Calculated properties

Formula  Symmetry  Theory  Result
ScCu2InO4  P-3m1  LDA  formation energy per atom -2.03 eV/atom
Si₂TaTi  Pmm2  PBE  density of electronic states g(E) within roughly 0.2 eV on either side of the Fermi level 0.553 states/eV per atom; average Fermi velocity 4.955 10⁵ m/s